First-principles data

| Compound | Space group | Method | Result |
|---|---|---|---|
| orthorhombic Ba2ZnHfO5 | Imma | DFT-r2SCAN | volume per atom 15.3 Å³ per atom |
| orthorhombic BaLaHfTaO4N2 | Cmc21 | DFT-HSE06 | theoretical band gap 2.87 eV |
| Ge9Si8 | R-3m | DFT-HSE06 | theoretical smallest direct gap 1.59 eV; ρ 3.47 g/cm^3 |
| trigonal MgRh2Pb2 | P-3m1 | DFT-r2SCAN | volume per atom 20.2 Å³ per atom |